{"formula": "Rb2AlInBi2H2", "sg": "Pm", "xc": "PBEsol0", "remark": "doubtful: it includes the strain energy of another functional's geometry", "RbInBiH–RbAlBiH mixing energy (P3m1 endmembers as reference) [meV per atom]": 2.132}
{"formula": "Rb4AlIn3Bi4H4", "sg": "P3m1", "xc": "PBEsol", "RbInBiH–RbAlBiH mixing energy (P3m1 endmembers as reference) [meV per atom]": 1.023}